r²SCAN gives BaSr2Mn4Cd2As4 in I4/mmm a largest local moment of 3.89 μB, a magnetization of 0.00 T, an unsigned degree of spin polarisation at E_F of 0.00 % and an energy of the lowest non-ferromagnetic order relative to the ferromagnetic state of -379 meV per magnetic atom.

r2SCAN+U+rVV10 gives Li2MoP5O15 in P2_1/m (remark: the magnetic order is undecided) a largest local moment of 1.75 μB, a magnetization of 0.12 T and an energy of the lowest non-ferromagnetic order relative to the ferromagnetic state of 0.0 meV per magnetic atom.

r2SCAN+U gives Ru2O5 in C2/c a largest local moment of 1.26 μB, a magnetization of 0.00 T and an energy of the lowest non-ferromagnetic order relative to the ferromagnetic state of -299 meV per magnetic atom.

r2SCAN+rVV10 predicts that La2FeRhTe6 in C2/m has a largest local moment of 3.26 μB, a magnetization of 0.00 T, an unsigned degree of spin polarisation at E_F of 0.00 % and an energy of the lowest non-ferromagnetic order relative to the ferromagnetic state of -90 meV per magnetic atom.

r²SCAN predicts that Fe3TiN4 in I-42m has a largest local moment of 3.13 μB, a magnetization of 0.00 T and an unsigned degree of spin polarisation at E_F of 0.00 %.

r2SCAN+U+rVV10 gives SnV2O4 in P21/c a largest local moment of 1.50 μB, a magnetization of 0.00 T and an energy of the lowest non-ferromagnetic order relative to the ferromagnetic state of -3.4 meV per magnetic atom.

r2SCAN+U gives Cu3ZnFe8O16 in P1 a largest local moment of 3.97 μB, a magnetization of 0.90 T and an energy of the lowest non-ferromagnetic order relative to the ferromagnetic state of -107 meV per magnetic atom.

r²SCAN predicts that MoMn3Si2C2 in P3m1 has a largest local moment of 2.10 μB, a magnetization of 0.00 T, an unsigned degree of spin polarisation at E_F of 0.00 % and an energy of the lowest non-ferromagnetic order relative to the ferromagnetic state of -27 meV per magnetic atom.

r²SCAN predicts that Mo3Fe2C in P4132 has a largest local moment of 2.82 μB, a magnetization of 0.79 T, an unsigned degree of spin polarisation at E_F of 39 % and an energy of the lowest non-ferromagnetic order relative to the ferromagnetic state of 26 meV per magnetic atom.

r2SCAN+U gives NiCr3O6 in P-1 a largest local moment of 2.40 μB, a magnetization of 0.00 T and an energy of the lowest non-ferromagnetic order relative to the ferromagnetic state of -11 meV per magnetic atom.

r2SCAN+U predicts that Cu2Zn2MnSnO6 in Pm has a largest local moment of 4.24 μB, a magnetization of 0.00 T and an energy of the lowest non-ferromagnetic order relative to the ferromagnetic state of -3 meV per magnetic atom.

r²SCAN predicts that Cr6Pt in R-3 has a largest local moment of 2.84 μB, a magnetization of 0.00 T, an unsigned degree of spin polarisation at E_F of 0.00 % and an energy of the lowest non-ferromagnetic order relative to the ferromagnetic state of -373 meV per magnetic atom.

r²SCAN predicts that MnTa3V8N6 in Cm has a largest local moment of 2.99 μB, a magnetization of 0.00 T, an unsigned degree of spin polarisation at E_F of 0.00 % and an energy of the lowest non-ferromagnetic order relative to the ferromagnetic state of -36.7 meV per magnetic atom.

r²SCAN gives CaMg5Ni2O8 in I4/mmm a largest local moment of 1.57 μB, a magnetization of 0.00 T and an energy of the lowest non-ferromagnetic order relative to the ferromagnetic state of -188.1 meV per magnetic atom.

r²SCAN predicts that V2Cr2Si in R-3m has a largest local moment of 1.83 μB, a magnetization of 0.00 T, an unsigned degree of spin polarisation at E_F of 0.00 % and an energy of the lowest non-ferromagnetic order relative to the ferromagnetic state of -67.3 meV per magnetic atom.

r2SCAN+rVV10 gives Ga2TaSe5 in Pc a largest local moment of 0.39 μB, a magnetization of 0.00 T and an energy of the lowest non-ferromagnetic order relative to the ferromagnetic state of -40 meV per magnetic atom.

r2SCAN+U gives Ni2Rh2O5 in C2/m a largest local moment of 1.69 μB, a magnetization of 0.00 T and an energy of the lowest non-ferromagnetic order relative to the ferromagnetic state of -35 meV per magnetic atom.

r²SCAN gives FePd6Au in I41/amd a largest local moment of 3.63 μB, a magnetization of 0.49 T, an unsigned degree of spin polarisation at E_F of 57 % and an energy of the lowest non-ferromagnetic order relative to the ferromagnetic state of 38 meV per magnetic atom.

r2SCAN+rVV10 gives YBiIrSe5 in Pm (remark: the magnetic order is undecided) a largest local moment of 0.07 μB, a magnetization of 0.00 T, an unsigned degree of spin polarisation at E_F of 7 % and an energy of the lowest non-ferromagnetic order relative to the ferromagnetic state of 1 meV per magnetic atom.

r2SCAN+rVV10 predicts that Bi2MnHfS6 in Pmn2_1 has a largest local moment of 4.24 μB, a magnetization of 0.00 T and an energy of the lowest non-ferromagnetic order relative to the ferromagnetic state of -16 meV per magnetic atom.

r²SCAN gives Sr4CoFeN4 in C2/m (remark: the magnetic order is undecided) a largest local moment of 2.09 μB, a magnetization of 0.01 T, an unsigned degree of spin polarisation at E_F of 32 % and an energy of the lowest non-ferromagnetic order relative to the ferromagnetic state of -91 meV per magnetic atom.

r²SCAN gives LiCoTe in F-43m a largest local moment of 1.91 μB, a magnetization of 0.39 T, an unsigned degree of spin polarisation at E_F of 100 % and an energy of the lowest non-ferromagnetic order relative to the ferromagnetic state of 7 meV per magnetic atom.

r²SCAN gives Ba4TaV3O12 in Immm (remark: the magnetic order is undecided) a largest local moment of 1.23 μB and a magnetization of 0.00 T.

r²SCAN predicts that Sc4MoN4 in P4mm has a largest local moment of 0.42 μB, a magnetization of 0.00 T, an unsigned degree of spin polarisation at E_F of 0.00 % and an energy of the lowest non-ferromagnetic order relative to the ferromagnetic state of -28 meV per magnetic atom.